Computed values

r²SCAN gives ZrSbP3O12 in R3c a density of 3.38 g/cm³.